First-principles data

| compound | symmetry | theory | result |
|---|---|---|---|
| Ni2BiTe | Pbcm | DFT-r2SCAN | interband contribution to ε2 at 0.5 eV 116; interband contribution to ε2 at 0.75 eV 78; interband contribution to ε2 at 1 eV 44; interband contribution to ε2 at 1.25 eV 29; interband contribution to ε2 at 1.5 eV 21; interband contribution to ε2 at 2 eV 14 |
| Hf4Zr3N8 | C2/m | DFT-r2SCAN | interband contribution to ε2 at 0.5 eV 11; interband contribution to ε2 at 0.75 eV 4.1; interband contribution to ε2 at 1 eV 2.0; interband contribution to ε2 at 1.25 eV 1.6; interband contribution to ε2 at 1.5 eV 3.1; interband contribution to ε2 at 2 eV 2.7 |
| magnesium thiogallate | C2/c, No. 15 | DFT-r2SCAN | E(VB) − E(VB−1) 0.11 eV |
| C24H22CuN4O8 | P-1, No. 2 | r2SCAN+rVV10 | magnetic moment on the copper atom 0.66 μ_B |